We ran HSE06 hybrid DFT on a (110)-oriented surface of VRu$_{3}$Si$_{2}$ (vanadium ruthenium silicide) (P4/mmm) (slab thickness = 8.2 Å) (remark: doubtful) and found that its largest spin moment on one atom is 1.739 μB.
When a v$_{Si}^{0}$ center (site 9 of 9) in C1 Ge4 Si9 (Cm) (periodic cell with 28 atoms) is calculated with r2SCAN meta-GGA, the density of states within about 0.4 eV of the Fermi level is 0.158 states/eV per atom.
We ran r2SCAN meta-GGA on a Sb$_{Ag}$ center in hcp elemental silver (P6$_{3}$/mmc) (2.08% Sb-doped) and found that its density of states within about 0.4 eV of the Fermi level is 0.257 states/eV per atom.
When a (010)-oriented surface of Na$_{2}$Cu$_{2}$ZrS$_{4}$ (sodium copper zirconium sulfide) (C2/m) (slab thickness = 3.7 Å) is calculated with HSE06 hybrid DFT, the electron affinity is 2.53 eV.